Q: What does r²SCAN on r²SCAN+rVV10 geometries give for a surface Mo atom (bonded to 10 Mo, and to C and O of the adsorbate; 0.1 Å above the adsorbate-free surface's top heavy atom) beside intact adsorbed tBuCOOH on clean Mo(110) (surface concentration Γ = 0.89 nm⁻²)?
A: The Bader charge of Mo (ground state) is 0.29 e and the Bader charge of Mo (with the core hole, counting its charge) is -0.16 e.